Computed values

crystal; symmetry; method; result
Ca4GeP4; P42/nmc; DFT (r2SCAN); "hydrostatic pressure coefficient of the energy gap -32.9 meV/GPa; theoretical volumetric deformation potential of the energy gap 1.88 eV; theoretical dE_g^dir/d ln V 1.88 eV; bulk modulus −V(∂P/∂V) 57.2 GPa"
Er2MnC4; P-1; DFT (r2SCAN); "shortest C–C distance 1.36 Å; dNN(Mn–C) 1.91 Å; dNN(Er–C) 2.33 Å"